Calculated properties

| crystal | space group | case | theory | remark | result |
|---|---|---|---|---|---|
| K<sub>3</sub>Sr<sub>16</sub>Sm<sub>5</sub>Sb<sub>2</sub>S<sub>22</sub> | Cm | - | HSE06 | 4f levels left out | calculated band gap with SOC 1.66 eV |
| BaSr<sub>4</sub>Te<sub>5</sub> | I4/mmm | (001) face | r2SCAN+rVV10 | - | surface formation energy 0.39 J m-2 |
| MnIn<sub>14</sub>TcO<sub>24</sub> | P-1 | - | r2SCAN | - | E<sub>form</sub> -1.83 eV atom⁻¹ |
| K<sub>2</sub>ZnZrSe<sub>3</sub>S | Cm | - | r2SCAN | - | volume 25.8 Å^3/atom |
| SrBeSi | P6<sub>3</sub>/mmc | (0001) face | r2SCAN | - | surface formation energy 1.18 J m-2 |
| Ta<sub>4</sub>SeS<sub>7</sub> | P-3m1 | (0001) face | r2SCAN+rVV10 | - | surface formation energy 0.19 J m-2 |
| ScO(OH) | I4/m | - | r2SCAN | - | shear modulus 27 GPa; Young's modulus 73 GPa |
| tetragonal Mo<sub>2</sub>B | - | (332) face | r2SCAN | - | work function Φ 4.50 eV |
| La<sub>8</sub>Mg<sub>4</sub>Ga<sub>2</sub>Ge<sub>2</sub>O<sub>23</sub> | P1 | - | r2SCAN+U | - | E<sub>form</sub> -3.19 eV atom⁻¹ |
| AlGe2AsO8 | C2/c | - | r2SCAN+rVV10 | - | bulk modulus B<sub>0</sub> 258 GPa |
| Ni<sub>3</sub>GeSi<sub>5</sub> | Cmce | - | r2SCAN | - | D<sub>calc</sub> 5.43 g/cm3; formation energy ΔE<sub>cp</sub> relative to the most competing phases 56 meV per atom; atomisation energy per atom 4.86 eV atom⁻¹; total DOS at the Fermi energy 0.28 per eV per atom |
| K3Mn2H2F5 | Immm | - | HSE06 | - | calculated bandgap 4.66 eV |
| NiCuSb2 | Pnnm | - | r2SCAN | - | bulk modulus B<sub>0</sub> 107 GPa |
| Cu<sub>7</sub>InAl<sub>6</sub>O<sub>14</sub> | P6<sub>3</sub>/m | - | r2SCAN | - | D<sub>calc</sub> 5.38 g/cm3; formation energy ΔE<sub>cp</sub> relative to the most competing phases 36 meV per atom; atomisation energy per atom 5.37 eV atom⁻¹ |
| TaNbC | P2<sub>1</sub>/m | - | r2SCAN | - | shear modulus 130 GPa; Young's modulus 334 GPa |
| InAl<sub>7</sub>N<sub>8</sub> | Cm | - | r2SCAN | - | volume 11.0 Å^3/atom |
| AgInAl<sub>2</sub>As<sub>2</sub>S<sub>2</sub> | P-4m2 | - | G₀W₀@r2SCAN (with r2SCAN's spin-orbit coupling added) | - | minimum vertical band gap from one-shot GW with spin-orbit coupling 1.87 eV; calculated G₀W₀+SOC gap difference E<sub>g</sub>(direct) − E<sub>g</sub>(fundamental) 0.00 eV |
| Cu4GeS4 | P21/c | - | HSE06 | - | calculated minimum vertical gap between the valence and conduction bands 1.38 eV; calculated band gap with SOC 1.37 eV |
| WNi2 | Immm | no spin | r2SCAN | - | D<sub>calc</sub> 13.77 g/cm3; atomisation energy per atom 5.79 eV atom⁻¹; total DOS at the Fermi energy 0.581 per eV per atom |
| Ra(NO<sub>3</sub>)<sub>2</sub> | P2<sub>1</sub>/m | - | HSE06 | - | calculated minimum vertical gap between the valence and conduction bands 5.23 eV |
| SbO<sub>2</sub>(OH)·H<sub>2</sub>O | Pc | - | r2SCAN+D4 | - | volume 8.8 Å^3/atom |
| Mg<sub>2</sub>Ni<sub>3</sub>Pt | P6<sub>3</sub>/mmc | neutral Mg vacancy defect, Mg-rich growth conditions | r2SCAN | - | defect formation energy 2.28 eV |
| V<sub>3</sub>RuSi<sub>8</sub> | P4/mmm | (113) face | LDA | - | surface formation energy 2.28 J m-2 |
| TaMo<sub>2</sub>Ga | P4/nmm | - | PBEsol | - | bulk modulus B<sub>0</sub> 206 GPa |
| KSbTe<sub>2</sub> | R-3m | - | r2SCAN+rVV10 | - | net magnetization 0.00 μ_B/atom |
| CuCo<sub>2</sub>InS<sub>4</sub> | I-42m | - | r2SCAN | - | bulk modulus B<sub>0</sub> 75 GPa |
| Sc<sub>3</sub>Mo<sub>2</sub>Pb<sub>2</sub>B<sub>8</sub> | P-6m2 | - | r2SCAN | - | D<sub>calc</sub> 7.41 g/cm3; atomisation energy per atom 5.80 eV atom⁻¹; total DOS at the Fermi energy 0.357 per eV per atom |
| Y<sub>17</sub>Zr<sub>20</sub>N<sub>40</sub> | R-3m | - | r2SCAN | - | net magnetization 0.00 μ_B/atom |
| Mg7Cd3Zn2As8 | Pmm2 | - | G₀W₀@r2SCAN (with r2SCAN's spin-orbit coupling added) | - | minimum vertical band gap from one-shot GW with spin-orbit coupling 1.22 eV; calculated G₀W₀+SOC gap difference E<sub>g</sub>(direct) − E<sub>g</sub>(fundamental) 0.00 eV |
| GdLu<sub>3</sub>O<sub>6</sub> | Ia-3 | - | r2SCAN | - | E<sub>form</sub> -3.82 eV atom⁻¹ |
| Ni<sub>3</sub>InC | Cmcm | - | r2SCAN | - | D<sub>calc</sub> 8.34 g/cm3; formation energy ΔE<sub>cp</sub> relative to the most competing phases 131 meV per atom; atomisation energy per atom 4.76 eV atom⁻¹; total DOS at the Fermi energy 0.40 per eV per atom |
| YAl<sub>3</sub>C<sub>3</sub> | P6<sub>3</sub>/mmc | (20-21) face | r2SCAN | may be polar | surface formation energy 1.94 J m-2 |